Q: What does HSE06 hybrid DFT give for near-interfacial V_O in an amorphous La₂O₃/HfO₂ bilayer, both layers amorphous (0.5 Å into the amorphous HfO2 from interface 1, at a site bonded to 2 Hf + 2 La) (remark: one site in one model; a lower structure may be missing; this method missed its lab check; includes rebonding)?
A: The vertical level above valence band of amorphous La2O3 (charge +2 to +1) is 4.78 eV, the relaxation energy after the vertical transition (charge +2 to +1) is 1.22 eV, the vertical level above valence band of amorphous La2O3 (charge +1 to +2) is 2.12 eV, the relaxation energy after the vertical transition (charge +1 to +2) is 1.45 eV and the mass-weighted displacement ΔQ between the charge states (+2/+1) is 8.5 amu^½ Å.